{"formula": "C9H15GdO12", "sg": "Cc, monoclinic", "xc": "r2SCAN+rVV10", "electron m* at 3° relative to the c axis [m_e]": 1.8, "electron effective mass m* along a direction tilted 3° from the reciprocal axis a* [m_e]": 4.3, "electron effective mass along the b axis [m_e]": 33}
{"formula": "NaHgPS4", "sg": "I-4", "xc": "r2SCAN+rVV10", "electron mass m* in the basal (ab) plane [m_e]": 0.48, "electron mass parallel to the c-axis [m_e]": 0.57}
{"formula": "KAuCl4", "sg": "P21/c, monoclinic", "xc": "r2SCAN+rVV10", "electron effective mass along the b axis [m_e]": 0.78, "effective electron mass at 4° to the ab-plane normal [m_e]": 1.1, "electron m* at 4° relative to the a axis [m_e]": 1.6}
{"formula": "Rb6SnBr8", "sg": "R-3, rhombohedral", "xc": "r2SCAN+rVV10", "electron mass m* in the basal (ab) plane [m_e]": 2.4, "electron mass parallel to the c-axis [m_e]": 2.8}
{"formula": "ZnSc2GeO6", "sg": "R3", "xc": "r²SCAN", "electron mass m* in the basal (ab) plane [m_e]": 0.58, "electron mass parallel to the c-axis [m_e]": 0.47}
{"formula": "Li4NiGeO6", "sg": "C2", "xc": "r2SCAN+U", "electron effective mass along a direction 12° from [101] [m_e]": 1.9, "electron effective mass along the b axis [m_e]": 4.2, "electron effective mass along a direction 14° from [10−1] [m_e]": 9.7}
{"formula": "C14H22N8O12", "sg": "P-1", "xc": "r2SCAN+rVV10", "electron m* at 3° relative to the a axis [m_e]": 3.4, "electron effective mass at 7° from the normal to the ac plane [m_e]": 20}
{"formula": "CsAl(SeO4)2", "sg": "C2/m, monoclinic", "xc": "r²SCAN", "electron effective mass along the b axis [m_e]": 0.47, "electron m* at 11° relative to the a axis [m_e]": 0.67, "effective electron mass at 11° to the ab-plane normal [m_e]": 0.85}
{"formula": "C14H10ClN3O3S", "sg": "P-1, triclinic", "xc": "r2SCAN+rVV10", "electron effective mass along a [m_e]": 2.5}
{"formula": "RbNaMgBr4", "sg": "P21/m, monoclinic", "xc": "r2SCAN+rVV10", "electron m* at 4° relative to the c axis [m_e]": 0.35, "electron effective mass m* along a direction tilted 4° from the reciprocal axis a* [m_e]": 0.36, "electron effective mass along the b axis [m_e]": 0.37}
{"formula": "CsLiZrBr6", "sg": "P-31c, trigonal", "xc": "r2SCAN+rVV10", "electron mass m* in the basal (ab) plane [m_e]": 6.4, "electron mass parallel to the c-axis [m_e]": 14}
{"formula": "FrFe2Cl6", "sg": "C2", "xc": "r2SCAN+U+rVV10", "electron mass parallel to the c-axis [m_e]": 4.6}
{"formula": "KNa2SbCl6", "sg": "R3, rhombohedral", "xc": "r2SCAN+rVV10", "electron mass m* in the basal (ab) plane [m_e]": 1.7, "electron mass parallel to the c-axis [m_e]": 2.8}
{"formula": "HgCd2Cl6", "sg": "C2/m, monoclinic", "xc": "r2SCAN+rVV10", "electron effective mass along the b axis [m_e]": 0.43, "electron effective mass m* along a direction tilted 6° from the reciprocal axis a* [m_e]": 0.49, "electron m* at 6° relative to the c axis [m_e]": 0.53}
{"formula": "Rb5IO6", "sg": "C2/m, monoclinic", "xc": "r²SCAN", "effective electron mass at 8° to the ab-plane normal [m_e]": 0.43, "electron m* at 8° relative to the a axis [m_e]": 0.49, "electron effective mass along the b axis [m_e]": 0.52}
{"formula": "CuGaSnSe4", "sg": "I-4, tetragonal", "xc": "r2SCAN+rVV10", "electron mass m* in the basal (ab) plane [m_e]": 0.14, "electron mass parallel to the c-axis [m_e]": 0.20}